DFT results

When stannite Cu2ZnSiTe4 (I-42m) (temperature: 300, grain: 1, mass of: Te, mass: 31.0) is calculated with Boltzmann equation in r2SCAN, with Te's mass set to 31, the mean phonon thermal conductivity κ_ph for 1 nm grains at 300 K from the Boltzmann transport equation with r2SCAN force constants and an altered mass for one atomic species is 0.35 W m-1 K-1.